clean (11-20)-oriented InN surface, reaction GeH4(g) → GeH3* + H* (dissociative adsorption; GeH3 goes to the N atom and H to the In atom) at two bonded surface atoms (bare In and bare N), 1.40 nm² simulation cell by r2SCAN+rVV10 => transition-state Bader charge of the reacting N atom -1.50 e, transition-state Bader charge of the reacting In atom 1.47 e, transition-state Bader charge of the reacting Ge atom 1.53 e, transition-state Bader charge of the reacting H atom -0.42 e